DFT results

According to DFT (r2SCAN), ordered Sn0.25Si0.75 (P3m1, No. 156) (at p = 4 GPa) (remark: doubtful: the gap is so narrow that the bands may be crossed or inverted) has a calculated smallest direct gap of 0.475 eV.

According to DFT (PBEsol), Cu6TaVS8 (P-4m2, No. 115) has a lowest optical phonon at the zone centre (negative if imaginary) of 45.71 cm⁻¹, a mean lattice thermal conductivity at 300 K of 7.005 W/(m K), a lattice thermal conductivity across the c axis at 300 K of 6.610 W/(m K), a lattice thermal conductivity along the c axis at 300 K of 7.795 W/(m K) and a mean lattice thermal conductivity at 300 K with a single isotope of each element of 7.061 W/(m K).

According to DFT (r2SCAN), TaTiSi4 (Amm2) has an electron-phonon coupling constant λ of 0.524 and an electrons' mean free path at 300 K of 4.892 nm.

At the r2SCAN+rVV10 level, Ba6SrCa2Zn3 (Cmm2, No. 35) (under biaxial strain of +3% in the (001) plane, other dimensions fixed) shows a calculated band gap of 0.00 eV.

According to HISS, Ni3In2Ge (P6/mmm, No. 191) (remark: without LO-TO splitting) has a highest zone-center phonon of 320 cm-1.

At the Hartree-Fock level, Mg4SnTe5 (Immm, No. 71) shows a volume of 29.9 Å³/atom.

At the DFT (r2SCAN) level, ordered In0.25Al0.75P0.75Sb0.25 (Amm2, No. 38) (remark: doubtful: the gap is so narrow that the bands may be inverted) shows a hole mass (harmonic mean over directions) of 0.227 m_e.

According to PET-OMAD-S (machine-learned potential), rock-salt HfC (remark: without LO-TO splitting) has a highest zone-center phonon of 401 cm-1.

According to hybrid DFT (HSE06), B2 PdCu (Pm-3m) (at 4 GPa) has a density of states within about 0.2 eV of the Fermi level of 0.218 states/eV per atom and a mean Fermi velocity of 8.936 10⁵ m/s.

According to hybrid DFT (HSE06), Mg2HgO3 (C2/m, No. 12) has a volume of 11.8 Å³/atom.

According to DFT-LDA, Ti2HgCl4 (C2/m, No. 12) (at p = 1 GPa) has a lowest optical phonon at the zone centre (negative if imaginary) of 22.36 cm⁻¹.

At the vdW-DF-cx level, MgY3C (Pm-3m, No. 221) shows a volume of 24.2 Å³/atom.